Computed values

LC-ωPBE-D3(BJ)/SMD//B3LYP-D4 gives water attack on cluster-modeled SiGe (Si(GeH3)2(OH)-GeH3) with Si-Ge bond rupture in aqueous solution (3 additional explicit water molecules, pure water, direct pathway without an adduct, not the lowest path found) (remark: this method missed its lab check; ωB97M-V's barriers for Ge and SiGe are far above those from measured etch rates) a Gibbs free energy barrier at 25 °C (largest rise from the reactants or any preceding minimum) of 101.3 kJ/mol.

transition-state theory on HSE06-D3(BJ)//r2SCAN+rVV10 predicts that the etch step (*O)3SiCl + H2O(g) → (*O)3Si(OH) + HCl(g) (H2O replacing Cl) on α-cristobalite SiO2(101) with 4.9 single silanols per nm² (1.63 nm² cell) (remark: r2SCAN+rVV10 missed its lab check on barriers; a higher saddle may lie on the way) has a common logarithm of the rate in s⁻¹ per empty site for crossing the barrier from the gas at 1 Torr and 250 °C of -2.7, a common logarithm of the rate in s⁻¹ per empty site for crossing the barrier from the gas at 1 Torr and 600 °C of -0.9, a log10 of the elementary-step rate constant in s⁻¹ from the adsorbed state at T = 25 °C of -6.4, a log10 of the elementary-step rate constant in s⁻¹ from the adsorbed state at T = 250 °C of 1.5 and a log10 of the elementary-step rate constant in s⁻¹ from the adsorbed state at T = 600 °C of 5.7.

optB88-vdW//r2SCAN+rVV10 gives the reaction Mo(CO)6 → MoC6O6(NH2)* (in which the surface's Si-N bond parts, with what it took from the surface in brackets) at a full inhibitor layer of pivalic acid (bound by tBuCOOH + NH2* → C5H9O2* + NH3; 3.4 per nm²) on amorphous Si3N4 with 4.3 NH2 and 4.3 NH per nm² (1.16 nm² cell) (remark: not checked against measurements; from a constrained structure, not a true saddle; its edge-sharing tetrahedra may be unusually reactive; one patch of a glass that a learned potential made; the slab has a lower form) an apparent activation energy relative to the separated reactants of 4.78 eV, an activation energy Ea referenced to the adsorbed state of 5.27 eV and a shift of the transition-state energy by the inhibitor, inhibited less uninhibited surface, each at its best site of 3.87 eV.

optB88-vdW//rev-vdW-DF2 gives the reaction SiH2SiH2* → 2 SiH2* on Si-terminated C49-TiSi2(021) (axes a < c < b) (remark: the same calculation in rev-vdW-DF2 missed its lab check; the saddle has no imaginary mode on a rigid slab; an earlier saddle may be higher) a transition-state energy relative to the adsorbed reactant of 0.81 eV.

optB88-vdW//rev-vdW-DF2 gives CH3F(ads) on Al-terminated CuAl2(001), θ phase (remark: the same calculation in rev-vdW-DF2 missed its lab check on binding energies) a Gibbs free energy change on adsorption (harmonic) at 200 °C and 10 Pa of 0.73 eV, a Gibbs free energy change on adsorption (harmonic) at 300 °C and 10 Pa of 0.92 eV and a Gibbs free energy change on adsorption (harmonic) at 400 °C and 10 Pa of 1.12 eV.

transition-state theory on optB88-vdW//r2SCAN+rVV10 predicts that the reaction Mo(NtBu)2(NMe2)2 → Mo(NtBu)(NMe2)2* + NtBu* (Mo(NtBu)2(NMe2)2 = bis(tert-butylimido)bis(dimethylamido)molybdenum) at a full inhibitor layer of acetic acid (bound by AcOH → C2H3O2* + ½ H2; 7.4 per nm²), less one molecule per cell, on bare W(110) (1.48 nm² cell, gas at 10 Pa) (remark: not checked against measurements; a surface atom is drawn up, over an unknown barrier; from a constrained structure, not a true saddle; the inhibitors move aside, over an unknown barrier; with estimated vibrations) has a log k (base 10, k in s⁻¹) for the surface reaction from the adsorbed state at 250 °C of -70.7.

ωB97M-V/SMD//B3LYP-D4 predicts that the wet-chemical oxidation of the Si-H bond in a SiH(SiH3)2-H cluster representing silicon by aqueous HO2⁻ (3 extra explicit H2O, [etchant] = 1 M, multistep oxidation pathway) (remark: this method missed its lab check) has a Gibbs energy change ΔG for forming the prereaction complex from the separated reactants at 25 °C of 25.6 kJ/mol, a ΔG‡(TS1) vs. separated reactants (Si–O formation, 25 °C) of 29.6 kJ/mol, a G(adduct intermediate) − G(separated reactants) at 25 °C of 19.8 kJ/mol and a Gibbs free energy change from the separated reactants to the product complex at 25 °C of -411.3 kJ/mol.

LAK on r2SCAN geometries predicts that an O atom (bonded to 1 In, 1 Ga and 1 Zn; 3.02 Å from the defect) at an O vacancy holding one H (charge +1; as H on metal; the missing O was bonded to 2 In and 2 Zn; nearest metals In at 2.0 Å, Zn at 2.2 Å, Zn at 2.2 Å, In at 2.6 Å and Zn at 3.2 Å) in amorphous InGaZnO4 (remark: such values missed their lab check; a learned potential made the glass) has a C_Q (e²qQ/h) of ¹⁷O of 3.06 MHz.